DFT results

Task: estimate the ωB97M-V/SMD//B3LYP-D4 with no outer waters result for the aqueous equilibrium [Fe(H2O)6]³⁺ + H2PO2⁻ ⇌ [Fe(H2PO2)(H2O)5]²⁺ + H2O (ligand, in any protonation state: hypophosphite) (remark: this method missed its lab check; the method's mean absolute error on like measurements is 8.1 log units).
Answer: log10 of the complex formation constant at 25 °C 13.8 and Δ_rG° at 25 °C -78.7 kJ mol⁻¹

Q: What does ωB97M-V/SMD//B3LYP-D4 with 12 explicit outer waters give for the complex formation equilibrium [Ga(H2O)6]³⁺ + C6H4O2²⁻ ⇄ [Ga(C6H4O2)(H2O)4]⁺ + 2 H2O in aqueous medium (ligand, in any protonation state: catecholate) (remark: this method missed its lab check; the method's mean absolute error on like measurements is 1.8 log units)?
A: The log10 of the complex formation constant at 25 °C is 22.2 and the Δ_rG° at 25 °C is -126.6 kJ mol⁻¹.